DFT results

BiSbTe$_3$ (P2/m), nanosheet, 1-layer by PBE+D3(BJ) => ionization potential 5.10 eV
MgZnGe2O6 (R3) by PBEsol => hole mass (harmonic mean over directions) 2.215 m_e
copper (Fm$\bar{3}$m), (111) facet, 8.4 Å thick film by RPBE (remark: doubtful: it includes the strain energy of another functional's geometry) => surface energy 1.08 J/m² [measured: Cu (Fm-3m): mean surface energy 1.72 J/m² (at melting point)]
Cd2AsBr (R3m), sheet, 1 layer by PBE+D3(BJ) => energy of formation -0.24 eV per atom
MnP-type nickel monosilicide (Pnma) by vdW-DF-C09 (remark: doubtful: it includes the strain energy of another functional's geometry) => energy of formation -0.53 eV per atom [measured: formation enthalpy -20.6 kcal/mol (298 K)]
alpha-quartz silica, (0001) facet, 7.3 Å thick film by PBE+D4 (remark: doubtful: it includes the strain energy of another functional's geometry) => surface energy 2.41 J/m² [measured: SiO2 (quartz, P3121): mean surface energy 0.78 J/m² (powder)]
hexagonal barium titanate (P6$_3$/mmc), neutral Ti vacancy (V$_\text{Ti}$) (site 2 of 2), simulation box of 30 atoms by PBE => mean outward shift of the defect site's first shell of neighbours 0.155 Å, largest shift of a host atom 0.204 Å
alpha-hafnium, (0001) facet, 17.7 Å thick film by PBE => mean distance to the nearest neighbour 3.047 Å, distance between the film's outermost nuclei 14.95 Å, shortest distance between two atoms 2.998 Å
rock-salt thallium bromide, neutral H in an interstitial position (H$_\text{i}$), simulation box of 32 atoms by PBEsol (remark: doubtful) => largest spin moment on one atom 0.317 μB
NiRhAs (P4/nmm), neutral Rh vacancy (V$_\text{Rh}$), 24-atom supercell, elemental reference states by PET-OMat-S (machine-learned potential) => defect formation energy 0.62 eV
R8 germanium, (11$\bar{2}$0) facet, 7.5 Å slab, dangling bonds saturated with H by PBE => electron affinity 3.69 eV
cuprite cuprous oxide, N dopant on an O site (N$_\text{O}$), 12.5% N-doped by PBEsol => calculated widest gap near the Fermi level 0.558 eV, calculated gap between filled and empty levels 0.000 eV [measured: undoped Cu2O (Pn-3m): band gap 2.0 eV (bulk)]